Compound  Space group  Method  Average linear CTE at room temperature (r2SCAN) [10⁻⁶/K]  r2SCAN average linear TEC in the range 300–1000 K [10⁻⁶/K]  r2SCAN Grüneisen parameter γ at room temperature
rhombohedral barium zirconium borate  R-3  r2SCAN, quasi-harmonic to first order  4.7  5.7  0.56